{"formula": "BaCuTe2O7", "sg": "Ama2", "case": "300 K", "xc": "r²SCAN", "single-grain lattice thermal conductivity κl (a axis, 100 nm grain) [W/(m K)]": 4.9, "κL ∥ b (within one 100 nm grain) [W/(m K)]": 1.1, "grain-interior phonon thermal conductivity parallel to c at 100 nm grain size [W/(m K)]": 3.2}